{"compound": "Li₂LaYCu₄P₄", "space_group": "#164", "system": "superlattice period 2 + 2", "method": "r²SCAN", "ΔE_f [eV atom⁻¹]": -0.92}
{"compound": "Ca₂Pt₂Cd", "space_group": "#71", "method": "PET-OMAD-S (machine-learned potential)", "ΔE_f [eV atom⁻¹]": -0.78}
{"compound": "ScInTeSe", "space_group": "Pc", "system": "2 + 2 superlattice", "method": "r²SCAN", "remark": "doubtful: it includes the strain energy of another functional's geometry", "ΔE_f [eV atom⁻¹]": -1.17}
{"compound": "ordered Co₂PtAl₁.₅Ga₁.₅", "space_group": "#47", "system": "superlattice period 1 + 1", "method": "r²SCAN-L", "remark": "doubtful: it includes the strain energy of another functional's geometry", "ΔE_f [eV atom⁻¹]": -0.49}
{"compound": "ordered Hf₀.₅Zr₀.₅Ge", "space_group": "#26", "system": "superlattice period 2 + 2", "method": "GGA-PBEsol", "ΔE_f [eV atom⁻¹]": -0.82}
{"compound": "Mg₂NiAl", "space_group": "#194", "method": "MACE-MPA-0 (machine-learned potential)", "ΔE_f [eV atom⁻¹]": -0.23}
{"compound": "ordered HgGeSe₀.₅S₀.₅", "space_group": "#11", "system": "superlattice period 2 + 2", "method": "LDA", "remark": "doubtful: it includes the strain energy of another functional's geometry", "ΔE_f [eV atom⁻¹]": -0.15}
{"compound": "Hf2Zr4Pt3Rh3", "space_group": "Pmmn", "system": "2 + 2 superlattice", "method": "GGA-PBEsol", "ΔE_f [eV atom⁻¹]": -0.97}
{"compound": "Zr₂Ti₂IrCu", "space_group": "#123", "system": "superlattice period 1 + 1", "method": "LDA", "remark": "doubtful: it includes the strain energy of another functional's geometry", "ΔE_f [eV atom⁻¹]": -0.37}
{"compound": "W₂IrPt", "space_group": "#25", "system": "superlattice period 1 + 1", "method": "r²SCAN-L", "remark": "doubtful: it includes the strain energy of another functional's geometry", "ΔE_f [eV atom⁻¹]": -0.23}
{"compound": "TaMoCu3Ni3", "space_group": "P3m1", "system": "2 + 2 superlattice", "method": "MACE-MPA-0 (machine-learned potential)", "ΔE_f [eV atom⁻¹]": 0.04}
{"compound": "HfTaTeSSe2", "space_group": "Pm", "system": "1 + 1 superlattice", "method": "vdW-DF3-opt1", "remark": "doubtful: it includes the strain energy of another functional's geometry", "ΔE_f [eV atom⁻¹]": -1.01}